crystal; space group; system; theory; result
tetragonal Rb2Cs2OBr2; I4/mmm; -; a learned potential, quasi-harmonic to first order, on a structure that the potential relaxed and DFT didn't; "direction-averaged linear CTE at room temperature (MLIP) 33.8 10⁻⁶/K; Grüneisen parameter γ at room temperature (MLIP) 1.46; thermal pressure coefficient at room temperature from a machine-learning potential 1.57 MPa/K; linear thermal expansion coefficient along the a axis at room temperature from a machine-learning potential 33.8 10⁻⁶/K; linear thermal expansion coefficient along the b axis at room temperature from a machine-learned potential 33.8 10⁻⁶/K; linear thermal expansion coefficient α_c at room temperature calculated with a machine learning interatomic potential 33.7 10⁻⁶/K"
monoclinic In2Li2GeSe6; Cc; gap: G0W0, wavelength: 589, thickness: 500; r²SCAN+rVV10 with independent particles and G0W0's gap, at long wavelengths; "independent-particle refractive index in the long-wavelength limit 2.36; long-wavelength birefringence in the independent-particle approximation 0.054"
monoclinic Ir2MgO6; C2/m; -; r2SCAN; V/N 11.1 Å3/atom
monoclinic PdK2I2Br4; C2/m; -; r²SCAN+rVV10; ΔH_f -1.02 eV atom⁻¹
cubic MnPbCs2F6; Fm-3m; -; r²SCANh; "calculated direct band gap 4.59 eV; ρ 5.64 g/cm³"
CrWSi4N8; Pm; -; r2SCAN; "largest local moment 0.97 Bohr magnetons; magnetisation μ_0M 0.00 T; magnetic energy difference ΔE = E_other − E_FM (lowest-energy other order) -48 meV per magnetic atom"
cubic CoCsI3; Pm-3m; -; r²SCAN+U; V/N 37.5 Å3/atom
tetragonal Au4LaNaO8; I-4; -; r2SCAN; "ρ 9.42 g/cm³; decomposition energy ΔE_d (compound minus competing phases) -79 meV atom⁻¹; E_coh per atom 4.09 eV atom⁻¹"
trigonal GdLaO3; P3m1; -; r²SCAN+rVV10; calculated direct band gap 4.42 eV
triclinic Ba3Ge7S17; P1; -; HSEsol; ΔH_f -0.84 eV atom⁻¹
tetragonal NbCs2Br6; I4/mmm; -; r²SCAN+rVV10; "ρ 4.54 g/cm³; decomposition energy ΔE_d (compound minus competing phases) -51 meV atom⁻¹; E_coh per atom 3.51 eV atom⁻¹"
PbHgAu4S4; C2; -; optB86b-vdW; magnetization M 0.00 μ_B/atom
tetragonal NbAg2KSe4; I-42m; -; r²SCAN+rVV10; band-edge d-orbital character (lesser of donor at the valence edge and acceptor at the conduction edge) 21 %
4H-BaCrO3; P63/mmc; -; r²SCAN+U; ΔH_f -2.60 eV atom⁻¹
triclinic TiCl3; P-1; bands: r2scan; constrained RPA (on r²SCAN's bands without spin); "constrained-RPA on-site interaction U for the frontier d manifold 4.4 eV; constrained-RPA Hund's rule coupling in the frontier d manifold 0.42 eV; U/W for the frontier d manifold in the constrained random-phase approximation 5.55; interionic electron-transfer cost normalised to the hopping-induced spread of the orbitals 3.72"
triclinic VNiOF5; P1; -; r²SCAN+U+rVV10; "largest local moment 1.72 Bohr magnetons; magnetisation μ_0M 0.00 T; magnetic energy difference ΔE = E_other − E_FM (lowest-energy other order) -3.1 meV per magnetic atom"